CuHfTiBi3 (Pmm2) by DFT-PBEsol → density of states within about 0.2 eV of the Fermi level 0.707 states/eV per atom